monoclinic NaLiTaNbO<sub>6</sub> [C2, monoclinic] (uniaxially strained by -1.5% along [001]) was studied in GGA-PBE (remark: doubtful), where its mean electron mass equals 3.07 electron masses. Within LAK, CaH12O6Br2 [P321] (+1% uniaxial strain along [0001]) is found to have a mean electron mass of 0.41 electron masses. Within GGA-PBE, tetragonal Ba<sub>2</sub>TiSnO<sub>6</sub> [P4/mmm, tetragonal] (uniaxially strained by +1.2% along [001]) is found to have a mean electron mass of 0.29 electron masses. Within DFT-LDA, wurtzite silicon carbide (uniaxially strained by -1.5% along [0001], zero transverse strain) is found to have a mean electron mass of 0.35 electron masses. Measurements on unstrained SiC (phase not stated) find an electron mass of 0.6 m_e. orthorhombic GeSi<sub>2</sub>N<sub>4</sub> [Imma, orthorhombic] was studied in r2SCAN meta-GGA, where its mean electron mass equals 0.32 electron masses. tetragonal Mg<sub>2</sub>HfSnO<sub>6</sub> [P4/mmm, tetragonal] was studied in WC, where its mean electron mass equals 0.25 electron masses. monoclinic CdZnW<sub>2</sub>O<sub>8</sub> [P2, monoclinic] was studied in vdW-DF-cx, where its mean electron mass equals 1.88 electron masses. rhombohedral Ga<sub>4</sub>Br<sub>7</sub> [R-3m, rhombohedral] was studied in DFT-LDA, where its mean electron mass equals 0.45 electron masses. Within GGA-PBE, monoclinic TiGeSiN<sub>4</sub> [Pm, monoclinic] is found to have a mean electron mass of 1.36 electron masses. cubic zinc sulfate [F-43m, cubic] (6 GPa) was studied in GLLB-SC, where its mean electron mass equals 0.54 electron masses. Zn₂CdWO₆ [Imm2, no. 44] was studied in r2SCAN meta-GGA, where its mean electron mass equals 0.46 electron masses. Within GGA-PBE, orthorhombic SiPN<sub>3</sub> [Amm2, orthorhombic] is found to have a mean electron mass of 0.52 electron masses.